DFT results

Within PET-OMAD-S (machine-learned potential), TiNbW2Al12 in Pmmm (+1% uniaxial strain along [100]) is found to have a volume of 15 Å³/atom.

Within rev-vdW-DF2, Ti2Pt3S3Se7 in No. 156 (under 3 GPa) is found to have a volume of 19 Å³/atom.

CaCdPH in P63mc (+1% biaxial strain in the (0001) plane) was studied in DFT (PBEsol), where its volume equals 19 Å³/atom.

Within DFT (PBEsol), SrMg2Au2In2 in No. 166 is found to have a volume of 24 Å³/atom.

V2MoSe6 in No. 2 (C2/m ordering) was studied in rVV10, where its volume equals 21 Å³/atom.

Within EAM (force field), Ta2W3 in R-3m is found to have a volume of 17 Å³/atom.

Mo3VS8 in Imm2 was studied in rev-vdW-DF2, where its volume equals 18 Å³/atom.

C12H12I4CuN2 in No. 2 was studied in rVV10, where its volume equals 14 Å³/atom.

MAX-phase Mo2GaC (+0.75% axial strain in the [11-20] direction) was studied in TM, where its volume equals 13 Å³/atom.

Within r2SCAN meta-GGA, Cu2Ag in P63/mmc is found to have a volume of 14 Å³/atom.

Within HSE06 hybrid DFT, MnNi2Al3 in No. 123 (remark: doubtful: the cell isn't fully relaxed) is found to have a volume of 13 Å³/atom.

Within DFT (PBEsol), elpasolite Cs2NaSmCl6 (under 2 GPa) is found to have a volume of 29 Å³/atom.

HgZn5S5Se in P3m1 was studied in revTPSS, where its volume equals 21 Å³/atom.

Within DFT (PBEsol), Sn6SSe4Te in Cm (at 4.5 GPa) is found to have a volume of 25 Å³/atom.

Within rev-vdW-DF2, VWS3Se in No. 160 is found to have a volume of 18 Å³/atom.

Rb2K2CdBi2 in No. 166 (ε_biax = +2% in the (10-10) plane) was studied in r2SCAN meta-GGA, where its volume equals 51 Å³/atom.